Calculated properties

- InCu₂Sc₈ (C2/m, no. 12): DFT (r2SCAN) shear modulus 31.0 GPa, modulus of elasticity in tension 80.7 GPa, Poisson's ratio 0.30, theoretical density 4.22 g/cc, K 67.2 GPa, universal anisotropy index A^U 1.6
- CoCaGe₂ (Cmcm, no. 63): DFT (r2SCAN) shear modulus 44.5 GPa, modulus of elasticity in tension 112 GPa, Poisson's ratio 0.26, theoretical density 5.78 g/cc, K 73.2 GPa, universal anisotropy index A^U 0.85
- Li₄P₂S₆ (lithium hexathiohypodiphosphate) (P3̄m1, no. 164): DFT (r2SCAN) shear modulus 27.1 GPa, modulus of elasticity in tension 65.6 GPa, Poisson's ratio 0.21, theoretical density 2.21 g/cc, K 36.5 GPa, universal anisotropy index A^U 0.48
- Al₄FeSc₂Ge₂ (I4/mmm, no. 139): DFT (r2SCAN) shear modulus 61.9 GPa, modulus of elasticity in tension 154 GPa, Poisson's ratio 0.24, theoretical density 4.33 g/cc, K 99.0 GPa, universal anisotropy index A^U 0.05
- Ni₄Co₂Zr (I4/mmm, no. 139): DFT (r2SCAN) shear modulus 77.7 GPa, modulus of elasticity in tension 206 GPa, Poisson's ratio 0.32, theoretical density 8.69 g/cc, K 195 GPa, universal anisotropy index A^U 0.36
- Tb7FeI12 (R-3): r2SCAN+rVV10 shear modulus 14.4 GPa, modulus of elasticity in tension 35.4 GPa, Poisson's ratio 0.23, theoretical density 6.14 g/cc, K 21.8 GPa, universal anisotropy index A^U 0.17
- Zr₂LiNa₃Se₆ (C2/m, no. 12): DFT (r2SCAN) shear modulus 26.7 GPa, modulus of elasticity in tension 65.8 GPa, Poisson's ratio 0.23, theoretical density 4.37 g/cc, K 40.6 GPa, universal anisotropy index A^U 0.18
- Pd₆Ni₂Fe (Fmmm, no. 69): DFT (r2SCAN) shear modulus 71.3 GPa, modulus of elasticity in tension 189 GPa, Poisson's ratio 0.33, theoretical density 10.9 g/cc, K 184 GPa, universal anisotropy index A^U 0.81
- AlGa₂BiSe₆ (C2/c, no. 15): r2SCAN+rVV10 shear modulus 7.8 GPa, modulus of elasticity in tension 20.6 GPa, Poisson's ratio 0.32, theoretical density 4.95 g/cc, K 17.0 GPa, universal anisotropy index A^U 3.2
- Ti₃FeS₆ (R3̄, no. 148): DFT (r2SCAN) shear modulus 50.2 GPa, modulus of elasticity in tension 120 GPa, Poisson's ratio 0.20, theoretical density 3.70 g/cc, K 66.5 GPa, universal anisotropy index A^U 0.21
- Ga₃Rh₄Mg (R3̄m, no. 166): DFT (r2SCAN) shear modulus 94.4 GPa, modulus of elasticity in tension 243 GPa, Poisson's ratio 0.29, theoretical density 9.79 g/cc, K 192 GPa, universal anisotropy index A^U 0.01
- Y₆P₅Te (C2/m, no. 12): DFT (r2SCAN) shear modulus 60.4 GPa, modulus of elasticity in tension 147 GPa, Poisson's ratio 0.22, theoretical density 4.72 g/cc, K 86.1 GPa, universal anisotropy index A^U 0.46